Computed values

Task: estimate the DFT (r2SCAN) result for ZrCuSiAs-type MnLaAsO.
Answer: mean electron effective mass 3.90 electron masses

Q: What does DFT (r2SCAN) give for PaLi2K2S4 in C2/m?
A: The mean electron effective mass is 6.60 electron masses.

Q: What does r2SCAN+rVV10 give for CuNa2Br4 in C2/m?
A: The mean electron effective mass is 10.00 electron masses.

Task: estimate the r2SCAN+rVV10 result for DySm2Na3Se6 in C2/m.
Answer: mean electron effective mass 0.49 electron masses

Task: estimate the DFT (r2SCAN) result for RhAgF6 in P-1.
Answer: mean electron effective mass 2.60 electron masses

Task: estimate the DFT (r2SCAN) result for Zn2SiO4-III in Pnma.
Answer: mean electron effective mass 0.38 electron masses

Task: estimate the r2SCAN+rVV10 result for C15H17ClO in P21.
Answer: mean electron effective mass 6.00 electron masses

Q: What does DFT (r2SCAN) give for Tl2KRb3H6 in P-3m1?
A: The mean electron effective mass is 0.41 electron masses.

Q: What does DFT (r2SCAN) give for PaScS3 in Cmcm?
A: The mean electron effective mass is 4.00 electron masses.

Q: What does DFT (r2SCAN) give for KTlS2H2 in I4/m?
A: The mean electron effective mass is 0.32 electron masses.

Q: What does r2SCAN+rVV10 give for C28H34N4O2 in P-1?
A: The mean electron effective mass is 7.10 electron masses.

Q: What does r2SCAN+U give for NiAs2O4 in P42/mbc?
A: The mean electron effective mass is 1.10 electron masses.

Q: What does r2SCAN+rVV10 give for La3NSe3 in P21/c?
A: The mean electron effective mass is 0.90 electron masses.

Task: estimate the r2SCAN+U result for CrCaO3 in P-1.
Answer: mean electron effective mass 5.60 electron masses

Q: What does DFT (r2SCAN) give for Nb2PaCaO8 in I-4?
A: The mean electron effective mass is 8.00 electron masses.

Task: estimate the DFT (r2SCAN) result for RbZr2(AsO4)3 in R-3c.
Answer: mean electron effective mass 5.40 electron masses

Q: What does DFT (r2SCAN) give for ScDyTl2S4 in P2/m?
A: The mean electron effective mass is 0.79 electron masses.

Task: estimate the DFT (r2SCAN) result for Tl3BO3 in P63/m.
Answer: mean electron effective mass 0.39 electron masses

Task: estimate the r2SCAN+rVV10 result for C10H16O5 in P21.
Answer: mean electron effective mass 16.00 electron masses

Q: What does DFT (r2SCAN) give for BiEuSr2O6 in R-3?
A: The mean electron effective mass is 4.60 electron masses.

Q: What does r2SCAN+U give for CaLaFeTiO6 in Pc?
A: The mean electron effective mass is 3.90 electron masses.

Task: estimate the DFT (r2SCAN) result for V2MgCuO7 in P2/c.
Answer: mean electron effective mass 12.00 electron masses

Task: estimate the DFT (r2SCAN) result for alpha-sodium monouranate.
Answer: mean electron effective mass 13.00 electron masses

Q: What does r2SCAN+U give for FeLa2SbO7 in Imma?
A: The mean electron effective mass is 2.10 electron masses.

Task: estimate the r2SCAN+rVV10 result for SnZnSr2Se5 in Cmc21.
Answer: mean electron effective mass 0.18 electron masses

Q: What does DFT (r2SCAN) give for sodium iodate in P63?
A: The mean electron effective mass is 1.50 electron masses.

Q: What does DFT (r2SCAN) give for GaCaSrGeN in P21/m?
A: The mean electron effective mass is 0.62 electron masses.

Q: What does r2SCAN+rVV10 give for C12H12CdI2N6 in P-1?
A: The mean electron effective mass is 7.50 electron masses.

Q: What does DFT (r2SCAN) give for DySmCF2 in P3m1?
A: The mean electron effective mass is 0.56 electron masses.

Q: What does DFT (r2SCAN) give for TbVO4 in I41/amd?
A: The mean electron effective mass is 1.20 electron masses.

Task: estimate the r2SCAN+rVV10 result for C13H15N2O5PS in P-1.
Answer: mean electron effective mass 15.00 electron masses

Q: What does DFT (r2SCAN) give for Mg4CeN4 in C2/m?
A: The mean electron effective mass is 7.60 electron masses.